First-principles data

Bi2CdS4 in Fd-3m by DFT (r2SCAN) -> change of the mean refractive index with pressure 0.45 10⁻³ per GPa, largest stress-optic coefficient 74.31 per TPa, largest acousto-optic figure of merit for longitudinal sound 21.63 10⁻¹⁵ s³/kg, largest Brillouin figure n⁷p²/ρv 252.2 10⁻⁹ m² s/kg
Ca2ZnMoN4 in I-4 by DFT (r2SCAN) -> volume 14.9 Å³/atom